We ran r2SCAN on a (20-1) slab of CCoMnSi2Y2 in Cm, monoclinic (top layer Si, then Mn) and found that its vacuum work function is 4.75 eV.
When a (001) slab of BaTi6O13 (barium hexatitanate) in P-1, triclinic (top layer 2 O, then Ti, from the bulk band edges) is calculated with r2SCAN, the electron affinity (EA) is 4.34 eV.